Calculated properties

According to r²SCAN, orthorhombic Sr₂Ta₂O₇ [Cmc2₁] has a K0 of 125 GPa.

At the r²SCAN level, hexagonal CoNiSi [P6₃/mmc] shows a cell volume per atom of 10.7 Å^3/atom.

At the r²SCAN level, monoclinic PrClF₂ [P2₁/m] shows a formation energy of -3.85 eV per atom.

According to r²SCAN, tetragonal Li₂SrSiSe₄ [I4̄2m] has a formation energy of -1.39 eV per atom.

According to G₀W₀@r²SCAN, rhombohedral Ba₃(AsO₄)₂ [R3̄m] has a computed QP gap at the G0W0 level of 7.33 eV.

At the r²SCAN level, BaIrIn6 [P4/mmm] shows a formation energy of -0.41 eV per atom.

At the G₀W₀@r²SCAN level, monoclinic HgCdZn(SH)S₂Cl [P2₁/m] shows a computed QP gap at the G0W0 level of 2.87 eV.

At the r²SCAN level, orthorhombic HfTiSi₄ [Amm2] shows a density ρ of 6.17 g/cm3, an E_coh per atom of 5.50 eV per atom and a density of states at the Fermi level of 0.188 per eV per atom.

According to r²SCAN, monoclinic CaThSi₂ (111̄) [C2/c] has a workfunction of 3.10 eV.

According to r²SCAN, Pt4Si [P4/nmm] has a cell volume per atom of 15.4 Å^3/atom.

At the r²SCAN level, orthorhombic Ba₆Sr₄Ac₂Cu₃O₆N₆ [Immm] shows a cell volume per atom of 20.0 Å^3/atom.

According to r²SCANh, triclinic Mg₆Ge₉N₁₆ [P1] has a magnetization M of 0.00 μ_B/atom.

At the r²SCAN+rVV10 level, orthorhombic Li₃Tc₂O₈F [Pnma] shows a density ρ of 3.31 g/cm3, an energy relative to competing phases of 8 meV per atom and an E_coh per atom of 4.98 eV per atom.

According to r²SCAN, tetragonal NiPt₃Zn₄ [I4/mmm] has a cell volume per atom of 13.6 Å^3/atom.

According to r²SCAN+rVV10, substitutional P on the S site in trigonal Mg₉W₁₂(OH)₂S₂₄Br₁₆ [P3] has an acceptor-related photoluminescence bandwidth (room temperature) of 0.13 eV.

At the r²SCAN level, cubic Co₇IrPt₂₄ [Pm3̄m] shows a cell volume per atom of 14.6 Å^3/atom.

According to r²SCAN, hexagonal Ta₂S₃ [P6₃/mmc] has a cell volume per atom of 18.4 Å^3/atom.

At the HSE level, Mg2HgS2Br2 [C2/m] shows a formation energy of -1.23 eV per atom.

At the HSEsol level, rhombohedral Mg₁₅AlTe₈Se₈ [R3m] shows a computed Eg (with SOC) of 1.16 eV, a density ρ of 3.63 g/cm3 and an energy relative to competing phases of 70 meV per atom.

According to r²SCAN, BaSi3O7 [Ama2] has a STH binding energy of 1.22 eV and a depth of the hole polaron level of 2.85 eV.

At the optB88-vdW level, orthorhombic BaTa₂Se₄ [Pbcm] shows a cell volume per atom of 25.2 Å^3/atom.

At the r²SCAN+D4 level, orthorhombic GaTeI (010) [Pnma] shows an ionization potential of 6.00 eV.

According to r²SCAN, orthorhombic Mo₂AlB₂ [Pmmn] has a magnetization M of 0.00 μ_B/atom.

According to HSE, 2H-WSe2 [P63/mmc] has a computed direct band gap of 1.94 eV and a computed Eg (with SOC) of 1.41 eV. Experiment gives WSe2 (P63/mmc) a smallest direct gap of 1.78 eV (2H, single crystal, 117 K, A exciton series limit, n = 2 to 5, thickness above 200 nm, exciton absorption series) and a band gap of 1.2 eV (layer-type).